Crystal, Space group, System, Theory, Remark, Result, measured
LaTaO4, Cmc21, "Cd substituting for Ta, 1 in 4", SevenNet-l3i5 (machine-learned potential), -, ΔE_sub 11.56 eV, -
Cd2Zn2SSe3, P3m1, "As substituting for Se (next to 4 Zn), 1 in 12", DFT-LDA, doubtful, net spin magnetic moment per cell 0.425 Bohr magnetons; largest atomic spin magnetic moment 0.067 Bohr magnetons, -
hexagonal YIr3Al2, "P6/mmm, hexagonal", -, DFT-LDA, -, computed electronic band gap 0.00 eV, -
eulytine (Bi4Si3O12), -, "substitutional Cr impurity at the Si site (CrSi), substitution level 1/6", r²SCAN, -, unit-cell edge length a 10.36 angstrom; average of the 4 shortest interatomic distances from the doping site 1.767 angstrom; relative variation of the volume per atom 1.400 %, -
tetragonal SnSi4, "I-4m2, tetragonal", "substitutional Ga impurity at the Si site (GaSi) (site 5 of 5), substitution level 1/40", r²SCAN, -, unit-cell edge length a 4.001 angstrom; cell length c 28.53 angstrom; average of the 4 shortest interatomic distances from the doping site 2.422 angstrom; relative variation of the volume per atom 0.248 %, -
monoclinic Ba2Cd2As3, "C2/m, monoclinic", "substitutional Cu impurity at the Cd site (CuCd) (site 2 of 2), substitution level 1/12", AM05, doubtful: it includes the strain energy of another functional's geometry, ΔE_sub 0.74 eV, -
tetragonal Sc3NiZn2, "P4/mmm, tetragonal", "(110) slab, 6.8 Å thick film", r²SCAN, -, specific surface energy 1.45 J/m², -
tetragonal Y2BiO2, "I4/mmm, tetragonal", "substitutional Cr impurity at the Bi site (CrBi), substitution level 1/5", r²SCAN, -, unit-cell edge length a 3.905 angstrom; cell length c 13.47 angstrom; average of the 20 shortest interatomic distances from the doping site 3.663 angstrom; relative variation of the volume per atom 1.730 %, -
Ag2GeS3, Imm2, -, r²SCAN, -, formation energy from the elements -0.28 eV atom⁻¹, "Ag2GeS3 (Cmc21): formation enthalpy -198 kJ/mol, or -0.342 eV/atom (298 K, EMF)"
tetragonal BaRh2GeP, "I4mm, tetragonal", "(100) slab, 4.0 Å thick film", r²SCAN, doubtful, mean density of states in a window of roughly ±0.2 eV centred on E_F 0.604 states/eV per atom, -
CrVO4-type InPO4, -, "substitutional Tl impurity at the In site (TlIn), substitution level 1/6", HSE, -, ΔE_sub 2.81 eV, -
triclinic Mg5Pd4In4, "P-1, triclinic", -, r²SCAN, -, mean density of states in a window of roughly ±0.4 eV centred on E_F 0.256 states/eV per atom, -